MgCdZnO3 (Cm) by PBEsol → calculated minimum direct band gap 0.805 eV
BaTiO3 (C2221) by HSE06 → calculated minimum direct band gap 3.625 eV [experimental value: BaTiO3 (tetragonal, P4mm): smallest direct gap = 3.05 eV (single crystal, 298 K, from k^2 extrapolation, optical absorption edge)]
SiCO4 (P2), +1.5% biaxial strain in the (001) plane by PBEsol+D3(BJ) → calculated minimum direct band gap 6.338 eV
LaSO (Cmce) by r²SCAN0 → calculated minimum direct band gap 4.108 eV